DFT results

crystal; space group; case; method; result
BCaH7Sr; P21/c, #14; -; r2SCAN; computed Eg 1.91 eV
Rb2S4Zn3; Ibam, #72; -; HSE06; computed Eg 3.83 eV
rocksalt lanthanum monoselenide(100) surface; -; -; r2SCAN; WF 2.36 eV
Au2SnY; Fm-3m, #225; nonmagnetic calculation; r2SCAN; "ρ_calc 11.66 g cm⁻³; crystal binding energy relative to isolated atoms 4.26 eV atom⁻¹; Fermi-level density of states 0.309 per eV per atom"
magnesium indium selenide; I-4, #82; -; r2SCAN with spin-orbit coupling; "r²SCAN valence-band split-off gap Δso 0.362 eV; VBM spin splitting (r2SCAN) 0.000 meV; r2SCAN Rashba coefficient αR at the valence band maximum 0.07 eV Å; CBM spin splitting (r2SCAN) 0.000 meV; Rashba coupling strength αR at the bottom of the conduction band in r2SCAN 0.06 eV Å"
Sc2Se4Sr; Cmcm, #63; -; r2SCAN+rVV10; total magnetic moment per atom 0.00 μB/atom
LaRu4Th(0001) surface; P-3m1, #164; different surface termination; PBE; γ_surf 1.34 J m-2
spinel cadmium indate; Fd-3m, #227; -; HSE06; computed minimum direct energy gap 2.65 eV